First-principles data

Crystal, Space group, Case, Functional, Remark, Result
BiIn₃Te₄, I4/mmm, -, HSE06, doubtful, "near-Fermi-level density of states (DOS, window half-width ≈ 0.2 eV) 0.503 states/eV per atom"
ZnPt₃, I4/mmm, in the Ir₃Zn lattice, HISS+SOC, -, "near-Fermi-level density of states (DOS, window half-width ≈ 0.2 eV) 0.620 states/eV per atom; mean Fermi speed 3.380 10⁵ m/s"